Crystal, Symmetry, System, Theory, Remark, Result
SrCaHgAs2, Cmc21, -, HSE12s, -, calculated minimum direct energy gap 0.797 eV
AuBi₂Sb, No. 166, "(112̄0) slab, 10.7 Å film", r²SCAN+SOC, -, calculated energy band gap 0.00 eV
Hf₃RhCo₂Al₃, No. 189, "(101̄0) slab, 5.9 Å film", DFT (LDA), doubtful: it includes the strain energy of another functional's geometry, E_surf 2.45 J/m^2
Co₃Zn, No. 187, -, DFT-r2SCAN, -, net spin moment 1.30 μB/atom
MgIrZn₂, No. 119, "(100) slab, 7.5 Å film", TM, doubtful: it includes the strain energy of another functional's geometry, E_surf 1.78 J/m^2
BeZn₃Te₄, No. 115, "P(Te) center (next to 2 Be and 2 Zn), 1 in 16", PET-OMAD-S (machine-learned potential), -, substitution energy 0.73 eV
Tl₂HgSiTe₄, No. 121, -, DFT-PBEsol, without LO-TO splitting, highest Γ-point phonon frequency 321 cm⁻¹
HfGe2, Cmcm, "(110) surface, 14.7 Å film", r²SCAN+D3(BJ), -, E_surf 1.87 J/m^2